Calculated properties

lanthanum cobalt copper carbide La2CoCuC [P4/mmm], Pt at the Cu position (Pt_Cu), substitution level 1/6
functional: DFT-r2SCAN
density of states within about 0.4 eV of the Fermi level: 0.542 states/eV per atom

intermetallic TiTaMoRh [F-43m]
functional: DFT-PBEsol
density of states within about 0.4 eV of the Fermi level: 0.548 states/eV per atom

PuRh3 [Pm-3m], neutral Pu vacancy, 32-atom cell
functional: DFT (LDA)
density of states within about 0.4 eV of the Fermi level: 2.000 states/eV per atom
spin polarisation near the Fermi level: 58.70 %
net spin moment of the cell: 21.54 μB
largest spin moment on one atom: 3.781 μB

Ta2W4CN5 [P3m1], Ti substituting for W (site 1 of 4), 25% Ti
functional: DFT-r2SCAN
density of states within about 0.4 eV of the Fermi level: 0.312 states/eV per atom